Computed values

baddeleyite (ZrO$_{2}$), interstitial O adjacent to Ti incorporated on the Zr sublattice, q = 0 | r²SCAN (remark: such values missed their lab check, which had only other elements) | defect-induced change in the 3d binding energy of one zirconium atom 2.5 Å from the center of the defect (initial-state model, relative to the perfect crystal): 0.21 eV | defect-induced change in the 3d binding energy of one zirconium atom 3.0 Å from the center of the defect (initial-state model, relative to the perfect crystal): 0.03 eV | defect-induced change in the 3d binding energy of one zirconium atom 3.2 Å from the center of the defect (initial-state model, relative to the perfect crystal): 0.10 eV